Within r²SCAN, the 119Sn Mössbauer spectrum of monoclinic SnIrLa<sub>4</sub> (P2<sub>1</sub>/m, #11) is found to have a Sn quadrupole splitting of 0.68 mm/s, a tin electric field gradient (V<sub>zz</sub>) of -7.54 ×10²¹ V/m² and a η<sub>Q</sub>(Sn) of 0.72. Within r²SCAN, L10 ZnPt is found to have a platinum electric field gradient (V<sub>zz</sub>) of -9.74 ×10²¹ V/m² and a η<sub>Q</sub>(Pt) of 0.00. Within r2SCAN+SOC, electrons in the conduction band of delta-BiB<sub>3</sub>O<sub>6</sub> is found to have a peak relaxation-time-normalized power factor at 300 K of 5.9 ×10¹⁰ W/(m K² s), a peak relaxation-time-normalized power factor at 600 K of 11 ×10¹⁰ W/(m K² s) and a peak relaxation-time-normalized power factor at 900 K of 15 ×10¹⁰ W/(m K² s). tetragonal Be<sub>4</sub>Te<sub>3</sub>Se (P-4m2, #115) was studied in r2SCAN+SOC, where its undoped electrical conductivity over relaxation time along the a axis at 900 K equals 1.6e-05 ×10¹⁸ per Ω m s and its undoped conductivity σ along lattice vector c divided by scattering time τ at 900 K equals 9.5e-06 ×10¹⁸ per Ω m s.